formula & method & remark & thermochemical threshold energy at 0 K [eV] \\
\hline
gas-phase dissociative ionization e⁻ + In(O)Me → InO⁺ (as loosely held pieces) + CH3 + 2 e⁻ & CCSD(T)//ωB97X-D3(BJ) & not checked against measurements; a large triples correction & 11.20 \\
gas-phase dissociative ionization e⁻ + AlMe2(NEtMe) → AlMe2 + NEtMe⁺ (rearranged) + 2 e⁻ & CCSD(T)//ωB97X-D3(BJ) & not checked against measurements & 9.35 \\